Calculated properties

Calculations on an In atom (bonded to 6 O; to 5 O without the defect; 3.78 Å from the defect) at interstitial H (charge -1; as a hydroxyl; nearest metals In at 2.6 Å, Zn at 2.6 Å, Ga at 2.7 Å, Ga at 2.8 Å and In at 3.0 Å) in amorphous InGaZnO4 with r2SCAN (remark: not checked against measurements; a learned potential made the glass; metals trap two of the electrons, and in HSE06 such forms are almost never as stable as charge +1; includes a lasting rearrangement of the glass; without the cell's charged background, about 0.2 eV higher per unit of positive charge; with the core hole its sign may differ) yield an initial-state In 1s core-level binding energy shift relative to the In average in the defect-free film of -0.04 eV and an initial-state chemical shift of the In 1s XPS binding energy from the same atom's defect-free value of -0.12 eV.